Within transition-state theory on rev-vdW-DF2//r2SCAN+rVV10, tetrakis(dimethylamido)hafnium adsorbed on a full inhibitor layer of phenylphosphonic acid (bound by PhPO3H2 + OH* → PC6H5O3* + H* + H2O; 3.3 per nm²) on a-HfO2 with a surface OH coverage of 6.7 per nm² (1.19 nm² cell) (remark: not checked against measurements; one patch of a glass that a learned potential made; with estimated vibrations) is found to have an Arrhenius Ea for molecular desorption at 250 °C of 0.72 eV, a decadic logarithm of the molecular desorption rate constant in s⁻¹ at 150 °C of 10.5 and a decadic logarithm of the molecular desorption rate constant in s⁻¹ at 250 °C of 12.2.